First-principles data

| Formula | Space group | Case | Method | Computed E_gap [eV] |
|---|---|---|---|---|
| HfPdSb | Pnma | (010) surface, 8.7 Å film | MS-PBEl | 0.00 |
| HfNiGe₂ | P4/nmm | (100) face, thickness t = 3.8 Å | HSE | 0.00 |
| Al₃BP₃As | Pmm2 | - | N12-SX | 1.40 |
| CoPtCu5 | Cm | - | LDA | 0.00 |